formula  symmetry  method  result
BaCa2V2O8  R-3m, #166  r2SCAN shifted to the HSE06 gap  refractive index at long wavelengths 2.00; electronic permittivity 3.99; refractive index at 589 nm 2.04; birefringence at long wavelengths 0.027; birefringence at 589 nm 0.029; Abbe number 30
InGaSn2S5  Cmc21, #36  r2SCAN+rVV10 shifted to the HSE06 gap  refractive index at long wavelengths 3.02; electronic permittivity 9.11; refractive index at 589 nm 3.69; birefringence at long wavelengths 0.165; birefringence at 589 nm 0.739; onset of direct absorption at 1 per μm 2.01 eV
Rb2PbCuF6  I4/m  r2SCAN shifted to the HSE06 gap  refractive index at long wavelengths 1.59; electronic permittivity 2.52; refractive index at 589 nm 1.61; birefringence at long wavelengths 0.044; birefringence at 589 nm 0.056; Abbe number 35
La2H4Se  R-3m, #166  r2SCAN shifted to the HSE06 gap  refractive index at long wavelengths 2.48; electronic permittivity 6.15; refractive index at 589 nm 2.64; birefringence at long wavelengths 0.049; birefringence at 589 nm 0.060; Abbe number 12
Ca5NpN5  C2/m  r2SCAN shifted to the HSE06 gap  refractive index at long wavelengths 2.63; electronic permittivity 6.91; refractive index at 589 nm 2.67; birefringence at long wavelengths 0.080; birefringence at 589 nm 0.458; onset of direct absorption at 1 per μm 1.82 eV
C16H14CuO6  P21/c  r2SCAN+rVV10 shifted to the HSE06 gap  refractive index at long wavelengths 1.71; electronic permittivity 2.92; refractive index at 589 nm 1.74; birefringence at long wavelengths 0.152; birefringence at 589 nm 0.169; Abbe number 34
Bi3FeCr2O12  C2/c, #15  r2SCAN+U shifted to the HSE06 gap  refractive index at long wavelengths 2.43; electronic permittivity 5.92; refractive index at 589 nm 2.63; birefringence at long wavelengths 0.120; birefringence at 589 nm 0.189; Abbe number 7.4
TlIn2PuI6  R3, #146  r2SCAN+rVV10 shifted to the HSE06 gap  refractive index at long wavelengths 2.16; electronic permittivity 4.67; refractive index at 589 nm 2.35; birefringence at long wavelengths 0.064; birefringence at 589 nm 0.154; onset of direct absorption at 1 per μm 2.16 eV
Tl2HgThBr6  R3, #146  r2SCAN shifted to the HSE06 gap + spin-orbit coupling  refractive index at long wavelengths 1.97; electronic permittivity 3.88; refractive index at 589 nm 2.05; birefringence at long wavelengths 0.080; birefringence at 589 nm 0.103; Abbe number 15
K2LaCeTe4  P2/m, #10  r2SCAN+rVV10 shifted to the HSE06 gap  refractive index at long wavelengths 2.31; electronic permittivity 5.32; refractive index at 589 nm 2.46; birefringence at long wavelengths 0.136; birefringence at 589 nm 0.189; onset of direct absorption at 1 per μm 3.22 eV
Pb3Te2At2  C2/m, #12  r2SCAN shifted to the HSE06 gap + spin-orbit coupling  refractive index at long wavelengths 4.17; electronic permittivity 17.4; refractive index at 589 nm 4.10; birefringence at long wavelengths 0.809; birefringence at 589 nm 0.269; onset of direct absorption at 1 per μm 0.70 eV
C5H8FNO2  P212121  r2SCAN+rVV10 shifted to the HSE06 gap  refractive index at long wavelengths 1.59; electronic permittivity 2.53; refractive index at 589 nm 1.60; birefringence at long wavelengths 0.061; birefringence at 589 nm 0.065; Abbe number 71
BiCu2VO6  P-1, #2  r2SCAN shifted to the HSE06 gap  refractive index at long wavelengths 2.20; electronic permittivity 4.84; refractive index at 589 nm 2.28; birefringence at long wavelengths 0.154; birefringence at 589 nm 0.194; Abbe number 18
AgInHfS4  Imma  r2SCAN shifted to the HSE06 gap  refractive index at long wavelengths 2.72; electronic permittivity 7.39; refractive index at 589 nm 3.12; birefringence at long wavelengths 0.108; birefringence at 589 nm 0.132; onset of direct absorption at 1 per μm 1.79 eV
SrHf7O15  P1, #1  r2SCAN shifted to the HSE06 gap  refractive index at long wavelengths 2.04; electronic permittivity 4.17; refractive index at 589 nm 2.07; birefringence at long wavelengths 0.044; birefringence at 589 nm 0.047; Abbe number 48
Cs4SrU3O12  Im-3m, #229  r2SCAN shifted to the HSE06 gap  refractive index at long wavelengths 2.02; electronic permittivity 4.10; refractive index at 589 nm 2.09; Abbe number 21; onset of direct absorption at 1 per μm 3.77 eV; computed onset above band gap 0.11 eV
C7H13InO2  P-1, #2  r2SCAN+rVV10 shifted to the HSE06 gap  refractive index at long wavelengths 1.68; electronic permittivity 2.84; refractive index at 589 nm 1.72; birefringence at long wavelengths 0.144; birefringence at 589 nm 0.185; Abbe number 23
Cs3IF2  Immm  r2SCAN+rVV10 shifted to the HSE06 gap  refractive index at long wavelengths 1.63; electronic permittivity 2.66; refractive index at 589 nm 1.66; birefringence at long wavelengths 0.018; birefringence at 589 nm 0.020; Abbe number 37
SrIr4In2Ge4  I-42m, #121  r2SCAN shifted to the HSE06 gap  refractive index at long wavelengths 4.33; electronic permittivity 18.8; refractive index at 589 nm 4.60; birefringence at long wavelengths 0.339; birefringence at 589 nm 0.281; onset of direct absorption at 1 per μm 0.93 eV
Tl2CaMnCl6  R-3  r2SCAN+U+rVV10 shifted to the HSE06 gap  refractive index at long wavelengths 1.89; electronic permittivity 3.57; refractive index at 589 nm 1.93; birefringence at long wavelengths 0.024; birefringence at 589 nm 0.025; Abbe number 30
C17H14O3S  P-1  r2SCAN+rVV10 shifted to the HSE06 gap  refractive index at long wavelengths 1.81; electronic permittivity 3.27; refractive index at 589 nm 1.87; birefringence at long wavelengths 0.418; birefringence at 589 nm 0.488; Abbe number 17
CrP3O9  C2/c, #15  r2SCAN+U shifted to the HSE06 gap  refractive index at long wavelengths 1.63; electronic permittivity 2.67; refractive index at 589 nm 1.65; birefringence at long wavelengths 0.031; birefringence at 589 nm 0.033; Abbe number 60
SrTiSiO5  C2/c, #15  r2SCAN shifted to the HSE06 gap  refractive index at long wavelengths 1.95; electronic permittivity 3.79; refractive index at 589 nm 2.00; birefringence at long wavelengths 0.177; birefringence at 589 nm 0.204; Abbe number 25
Mg3SnSe4  I-42m, #121  r2SCAN+rVV10 shifted to the HSE06 gap  refractive index at long wavelengths 2.42; electronic permittivity 5.86; refractive index at 589 nm 2.82; birefringence at long wavelengths 0.076; birefringence at 589 nm 0.247; onset of direct absorption at 1 per μm 2.34 eV
RaBiO3  C2/m, #12  r2SCAN shifted to the HSE06 gap  refractive index at long wavelengths 2.84; electronic permittivity 8.04; refractive index at 589 nm 1.49; birefringence at long wavelengths 0.042; birefringence at 589 nm 0.041; onset of direct absorption at 1 per μm 1.71 eV
KCe2Ag3S6  C2/m, #12  r2SCAN+rVV10 shifted to the HSE06 gap  refractive index at long wavelengths 2.85; electronic permittivity 8.14; refractive index at 589 nm 2.89; birefringence at long wavelengths 0.456; birefringence at 589 nm 0.945; onset of direct absorption at 1 per μm 1.55 eV
Zn3MnTe4  P-43m, #215  r2SCAN+rVV10 shifted to the HSE06 gap  refractive index at long wavelengths 2.68; electronic permittivity 7.17; refractive index at 589 nm 2.95; onset of direct absorption at 1 per μm 2.44 eV; computed onset above band gap 0.09 eV; onset of direct absorption at 10 per μm 3.08 eV
Ba2PaOsO8  P-1, #2  r2SCAN shifted to the HSE06 gap  refractive index at long wavelengths 2.12; electronic permittivity 4.51; refractive index at 589 nm 3.56; birefringence at long wavelengths 0.384; birefringence at 589 nm 3.347; onset of direct absorption at 1 per μm 1.96 eV
LaMnInSe3  P21/m, #11  r2SCAN+rVV10 shifted to the HSE06 gap  refractive index at long wavelengths 2.79; electronic permittivity 7.81; refractive index at 589 nm 3.17; birefringence at long wavelengths 0.064; birefringence at 589 nm 0.148; onset of direct absorption at 1 per μm 2.36 eV
Rb2Sc2TiS6  C2/m  r2SCAN+rVV10 shifted to the HSE06 gap  refractive index at long wavelengths 2.43; electronic permittivity 5.93; refractive index at 589 nm 2.79; birefringence at long wavelengths 0.279; birefringence at 589 nm 0.557; onset of direct absorption at 1 per μm 2.33 eV
C8H12I2N4Se2  P-1  r2SCAN+rVV10 shifted to the HSE06 gap  refractive index at long wavelengths 2.01; electronic permittivity 4.03; refractive index at 589 nm 2.17; birefringence at long wavelengths 0.330; birefringence at 589 nm 0.582; onset of direct absorption at 1 per μm 3.05 eV
In2HfF6  P-3m1, #164  r2SCAN+rVV10 shifted to the HSE06 gap  refractive index at long wavelengths 1.84; electronic permittivity 3.40; refractive index at 589 nm 1.91; birefringence at long wavelengths 0.104; birefringence at 589 nm 0.135; Abbe number 17